Relaxed structures from a DFT study of Nb on Zr's site next to Sr on Zr's site in ZrO2 (P21/c)

They can include metastable forms, forms that only their symmetry keeps from distorting, and reference structures, such as a clean host or a free molecule. Many lattices were held, and may come from another functional. Learned potentials proposed many of the starting structures, and made any amorphous part.

A supercell with the defect (1 Nb, 96 O, 1 Sr and 46 Zr atoms, net moment 1 μB), relaxed in HSE06:
144
Lattice="-4.2917 -10.4497 -5.2508 4.2917 -10.4497 5.2508 -11.1685 5.2249 5.2802" pbc="T T T"
Zr -3.374 -10.264 -3.726
O -4.911 -9.134 -2.708
O -4.481 -11.776 -2.491
O -4.506 -6.566 -2.455
O -2.651 -14.832 -1.809
O -2.595 -9.548 -1.838
O -2.611 -4.31 -1.849
O -7.811 -9.608 -1.745
Zr -6.078 -10.678 -1.501
Zr -6.086 -5.442 -1.501
Zr -3.827 -13.268 -1.094
Zr -8.978 -8.061 -1.082
Zr -3.806 -8.073 -1.07
O -7.262 -12.177 -0.777
O -2.084 -12.182 -0.802
O -7.256 -6.958 -0.797
O -12.42 -6.939 -0.769
O -2.114 -6.927 -0.78
O -1.582 -17.418 -0.709
O -0.231 -19.791 -0.18
O -0.209 -9.184 -0.162
O -0.202 -14.421 -0.124
O -5.396 -14.34 -0.129
O -10.544 -9.181 -0.088
O -5.393 -9.178 -0.105
O -0.235 -3.984 -0.123
O -10.538 -3.949 -0.115
O -5.389 -3.949 -0.124
O -4.924 -11.708 0.13
O -10.085 -6.486 0.137
O -4.951 -6.489 0.141
O -3.055 -13.952 0.798
O -8.219 -8.704 0.833
O -3.054 -8.748 0.793
O -13.394 -3.516 0.8
O -8.209 -3.489 0.814
O -3.042 -3.508 0.764
Zr -6.49 -12.847 1.104
Zr -1.359 -12.828 1.112
Zr -11.643 -7.603 1.105
Zr -6.495 -7.615 1.122
Zr -1.343 -7.616 1.104
Zr -11.669 -2.404 1.1
Zr -6.492 -2.372 1.106
Zr -1.341 -2.392 1.129
Zr -1.359 -18.111 1.263
Zr -4.274 -15.431 1.536
Zr 0.911 -10.251 1.506
Zr -9.373 -10.235 1.523
Zr -4.247 -10.233 1.548
Zr -9.398 -4.994 1.535
Zr -4.26 -5.002 1.528
Zr 0.854 -5.02 1.504
Zr -4.264 0.237 1.548
Zr 0.915 -15.424 1.551
O -2.541 -16.555 1.834
O -2.546 -11.363 1.844
O -7.676 -11.33 1.831
O -2.642 -6.166 1.845
O -7.689 -6.104 1.837
O -2.534 -0.917 1.847
O -12.833 -6.118 1.851
O -7.694 -0.891 1.854
O -0.673 -9.188 2.406
O -5.824 -14.329 2.513
O -0.664 -14.326 2.514
O -10.949 -9.083 2.51
O -5.817 -9.107 2.521
O -10.97 -3.882 2.503
O -5.832 -3.874 2.514
O -0.664 -3.824 2.51
O -0.333 -6.412 2.594
O -5.825 1.356 2.566
O -10.498 -11.783 2.739
O -10.529 -1.35 2.748
O -5.363 -17.016 2.774
O -5.362 -11.794 2.762
O -0.18 -11.802 2.751
O -10.504 -6.564 2.769
O -5.382 -6.564 2.773
O -5.368 -1.34 2.755
O -8.636 -14.774 3.429
O -3.493 -14.772 3.446
O 1.847 -9.764 3.414
O -8.651 -9.566 3.444
O -3.48 -9.551 3.431
O -8.646 -4.336 3.443
O -3.498 -4.302 3.411
O -8.647 0.878 3.454
Zr -12.023 -10.529 3.645
Zr -6.923 -15.897 3.733
Zr -6.936 -10.681 3.744
Zr -12.067 -5.44 3.748
Zr -6.926 -5.433 3.74
Zr -1.814 -5.431 3.726
Zr -12.074 -0.235 3.744
Zr -6.924 -0.215 3.747
Zr -1.735 -10.624 3.751
Zr -9.869 -13.323 4.147
Sr 0.573 -7.935 4.125
Zr -4.669 -13.265 4.17
Zr 0.448 -13.285 4.15
Zr -4.679 -8.06 4.163
Zr -9.802 -8.037 4.176
Zr -9.835 -2.828 4.162
Zr -4.694 -2.822 4.16
Zr -9.826 2.373 4.197
O 2.265 -12.167 4.401
O -8.148 -12.18 4.46
O -2.956 -12.146 4.476
O -8.109 -6.944 4.476
O -2.991 -6.946 4.464
O -8.118 -1.724 4.486
O -6.259 -9.191 5.141
O -6.252 -3.949 5.145
O -1.195 -9.253 5.246
O -10.896 -11.805 5.448
O -5.809 -11.721 5.384
O -0.588 -11.745 5.373
O -10.93 -6.5 5.405
O -5.791 -6.494 5.409
O -0.761 -6.361 5.431
O -10.93 -1.287 5.355
O -5.789 -1.267 5.381
O -10.95 3.907 5.406
O -9.059 -8.726 6.073
O -3.953 -8.715 6.076
O -9.077 -3.505 6.095
O -3.921 -3.509 6.056
O -9.068 1.725 6.086
O 1.299 -8.748 6.264
Zr -7.326 -7.64 6.37
Zr -2.195 -7.626 6.356
Zr -7.362 -2.395 6.373
Zr -5.106 -10.233 6.791
Zr -5.103 -5.002 6.792
O -8.579 -11.357 7.103
O -8.48 -6.134 7.106
O -3.424 -6.133 7.116
O -8.588 -0.912 7.122
O -6.668 -9.105 7.78
O -6.694 -3.907 7.778
O -6.257 -6.549 8.075
Nb -7.801 -5.518 8.999
